Simulation summary

crystal & system & theory & result \\
\hline
gaseous Cr(C5Me5)(C6H10)(NO) (C6H10 has SMILES C=C(C)C(=C)C) & from the P21/c crystal, 4 f.u. per primitive cell & rev-vdW-DF2 & molecular dipole moment 3.36 D; mean r(Cr–N) 1.661 Å; mean r(Cr–C) 2.198 Å \\
gaseous Ir(Me-amd)(SiH3)2(CO) & Me-amd: N,N'-dimethylacetamidinate & ωB97X-D3(BJ) & molecular dipole moment 5.63 D \\
gaseous Al(C14H23N2O2)(Me)2 (C14H23N2O2 has SMILES CC(C1=NC(C(C)C)CO1)=C1[N-]C(C(C)C)CO1) & from the crystal with space group P212121, 8 formula units per primitive cell & rev-vdW-DF2 & molecular dipole moment 0.61 D; mean r(Al–N) 1.920 Å; mean r(Al–C) 1.982 Å \\
gaseous Hf(OSi(OH)(OSiH3)2)(MeCp)2(CH3) & - & ωB97X-D3(BJ) & molecular dipole moment 1.60 D \\